First-principles data

Crystal & Space group & Theory & Remark & Result & lab value \\
\hline
Ba₉Sr₄₀Zn₂₆ & P2/m, monoclinic & DFT (r2SCAN) & the magnetic order is undecided & magnetization M 0.01 μB per atom & - \\
Sr₂BiRuO₆ & P2₁/c, monoclinic & DFT (r2SCAN) & - & density ρ 6.78 g/cm^3; E_hull (compound itself excluded from the hull) 21 meV per atom; atomization energy per atom 4.96 eV atom⁻¹ & - \\
Li₄NbSe₂Cl₃ & R3m, rhombohedral & HSE06+D3 & - & formation enthalpy -1.77 eV atom⁻¹ & - \\
BiPO₄ & I4₁/a, tetragonal & DFT (r2SCAN) & - & magnetization M 0.00 μB per atom & - \\
Bi₄As₄Te₃ & R3̄m, rhombohedral & r2SCAN+rVV10 & - & magnetization M 0.00 μB per atom & - \\
LiCrVTe₃ & P3̄1m, trigonal & r2SCAN+rVV10 & - & formation enthalpy -0.68 eV atom⁻¹ & - \\
KPo & P63/mmc & r2SCAN+rVV10 & - & shear modulus of elasticity 8 GPa; elastic modulus 21 GPa & - \\
TiTa₂Co₂Si₃ & Cmcm, orthorhombic & DFT (PBE) & - & atomic volume 13.8 Å³ per atom & - \\
beta-MgMoO₄ & - & the RPA on formation and cohesion (on PBEsol's orbitals) & - & cohesive energy in the random-phase approximation 5.25 eV atom⁻¹; formation energy from exact exchange plus RPA correlation (EXX+RPA) -2.35 eV atom⁻¹ & formation enthalpy = -1400.4 kJ/mol (monoclinic, 298 K) \\
LiW2BO8 & Pnn2 & DFT (r2SCAN) & - & atomic volume 11.9 Å³ per atom & - \\
Al(OH)F2 & Cc & DFT (r2SCAN) & - & magnetization M 0.00 μB per atom & - \\
CaZrTiO₅ & Pmn2₁, orthorhombic & DFT (r2SCAN) & - & density ρ 4.09 g/cm^3; E_hull (compound itself excluded from the hull) 137 meV per atom; atomization energy per atom 6.75 eV atom⁻¹ & - \\